We ran rVV10 on C$_{6}$H$_{5}$FN$_{2}$O$_{2}$ [P2$_{1}$/c] (remark: doubtful) and found that its directional harmonic mean hole mass ⟨1/m$_{h}$*⟩⁻¹ is 3.834 m0. We ran r2SCAN+D3(BJ) on C$_{16}$F$_{8}$I$_{2}$ [P2$_{1}$/c] (at 6 GPa) (remark: doubtful) and found that its directional harmonic mean hole mass ⟨1/m$_{h}$*⟩⁻¹ is 1.730 m0. When LuGaB$_{2}$O$_{6}$ [R$\bar{3}$] (biaxially strained by +3% in the (0001) plane, cell otherwise fixed) is calculated with PBEsol, the directional harmonic mean hole mass ⟨1/m$_{h}$*⟩⁻¹ is 2.018 m0, the elastic strain energy is 24.31 meV/atom and the mean in-plane stress (negative in compression) is 12.83 GPa. We ran optB88-vdW on RhBiSe [P2$_{1}$3] (at 3 GPa) (remark: doubtful: the gap is so narrow that the bands may be inverted) and found that its directional harmonic mean hole mass ⟨1/m$_{h}$*⟩⁻¹ is 0.322 m0.